Computed values

Compound; Space group; Case; Functional; Result; measured
sulvanite-type Cu3TaS4; P-43m, #215; -; perturbation theory (r2SCAN); electronic permittivity, as AMSET was given it 5.8; -
monoclinic Sc5Ru; C2/m, #12; -; DFT (r2SCAN); "spin polarisation of the current, negative for the minority spin 0.00 %; lowest plasma frequency of any direction 1.61 eV; highest plasma frequency of any direction 2.16 eV; resistivity times mean free path 29.3 10⁻¹⁶ Ω m²; resistivity times mean free path, along the best axis 24.3 10⁻¹⁶ Ω m²; resistivity times mean free path, along the worst axis 36.1 10⁻¹⁶ Ω m²"; -
tetragonal BaAgSeF; P4/nmm, #129; temperature: 300; DFT-PBEsol; "lattice thermal conductivity in its best direction at 300 K by the Boltzmann equation in PBEsol 1.37 W/(m K); mean lattice thermal conductivity with one isotope of each element at 300 K by the Boltzmann equation in PBEsol 1.18 W/(m K); share of the heat-carrying phonons' scattering that is by four-phonon collisions at 300 K by the Boltzmann equation in PBEsol 25.9 %; free path beyond which half of the heat is carried at 300 K by the Boltzmann equation in PBEsol 9.3 nm; lattice thermal conductivity along a at 300 K by the Boltzmann equation in PBEsol 1.37 W/(m K); lattice thermal conductivity along b at 300 K by the Boltzmann equation in PBEsol 1.37 W/(m K)"; -
CaZrTi2O7; P-1; -; Boltzmann equation in r2SCAN; "share of the lattice thermal conductivity that is tunnelling between modes at 300 K by the Boltzmann equation in r2SCAN 45.56 %; ratio of the best direction's lattice thermal conductivity to the worst's at 300 K by the Boltzmann equation in r2SCAN 1.28; lattice thermal conductivity in its worst direction at 300 K by the Boltzmann equation in r2SCAN 2.16 W/(m K); mean width of the phonons, as a share of their frequency, at 300 K by the Boltzmann equation in r2SCAN 4.79 %"; -
monoclinic SrAuO2; C2/m, #12; gap: HSE06, wavelength: 589, thickness: 500; r2SCAN with independent particles and HSE06's gap; "spread of the onset of absorption between polarisations 0.09 eV; absorption coefficient at 589 nm 0.00 per μm; limiting solar efficiency of a film 500 nm thick 2.3 %; electronic permittivity by independent particles 5.29; Abbe number 11.3"; -
MgZn7O8; P3m1; temperature: 300; Boltzmann equation in r2SCAN; "mean lattice thermal conductivity at 300 K by the Boltzmann equation in r2SCAN 28.81 W/(m K); lattice thermal conductivity in r2SCAN at 300 K in the worst direction 27.1 W/(m K); ratio of the best direction's lattice thermal conductivity to the worst's at 300 K by the Boltzmann equation in r2SCAN 1.18; mean width of the phonons, as a share of their frequency, at 300 K by the Boltzmann equation in r2SCAN 0.90 %"; -
hexagonal Ta2N; P-31m, #162; -; DFT (r2SCAN); "shear modulus 162 GPa; Young's modulus 413 GPa"; Ta2N (P63/mmc): Young's modulus = 400 GPa (film, vacuum annealed at 600 C, on sapphire, nanoindentation)
monoclinic Sr2ZnMoO6; P21/c, #14; -; hybrid DFT (HSE06); calculated least direct gap 3.85 eV; -
monoclinic Mg4FeO5; C2/m, #12; -; r2SCAN+U; "shear modulus 93 GPa; Young's modulus 233 GPa"; -
SrPtIn; Pnma; -; r2SCAN+rVV10; volume 24.1 Å³ per atom; -
tetragonal CoSn2; I4/mcm, #140; -; DFT (r2SCAN); "shear modulus 67 GPa; Young's modulus 165 GPa"; -
Ga3Se; R-3m; (10-14) surface; r2SCAN+rVV10; surface energy 0.50 J/m²; -